{"formula": "BrCl₂Cu₂HgI", "sg": "P1", "case": "under biaxial strain of +1.6% in the (001) plane", "xc": "HSE06", "largest Cl–ligand distance in the first coordination shell [angstrom]": 2.350, "strain component in the direction normal to (001) [%]": -2.029}
{"formula": "K4IBrCl2F4", "sg": "Amm2", "xc": "r2SCAN", "largest Cl–ligand distance in the first coordination shell [angstrom]": 2.642}
{"formula": "C₂H₃AgClN", "sg": "P2₁/m", "case": "under an applied pressure of 6 GPa", "xc": "r2SCAN+D3(BJ)", "largest Cl–ligand distance in the first coordination shell [angstrom]": 2.433, "volume change [%]": -19.25}
{"formula": "BrClN", "sg": "P-1", "case": "under biaxial strain of +2.4% in the (100) plane", "xc": "HSE06+D3", "largest Cl–ligand distance in the first coordination shell [angstrom]": 2.372}
{"formula": "BrCl₃CsOV", "sg": "P1", "case": "under biaxial strain of +1% in the (100) plane", "xc": "r2SCAN", "largest Cl–ligand distance in the first coordination shell [angstrom]": 2.293, "strain component in the direction normal to (100) [%]": -1.012}
{"formula": "B2ClBr5", "sg": "Pm", "case": "at 2 GPa", "xc": "HSE06+D3", "largest Cl–ligand distance in the first coordination shell [angstrom]": 1.724, "volume change [%]": -21.45}
{"formula": "BrCl", "sg": "Cmcm", "case": "under biaxial strain of -0.5% in the (100) plane", "xc": "HSE06+D3", "largest Cl–ligand distance in the first coordination shell [angstrom]": 2.371}
{"formula": "BrCl₄ITl₂Zr", "sg": "Cm", "case": "under biaxial strain of +1.5% in the (001) plane", "xc": "r2SCAN", "largest Cl–ligand distance in the first coordination shell [angstrom]": 2.467, "strain component in the direction normal to (001) [%]": -1.469}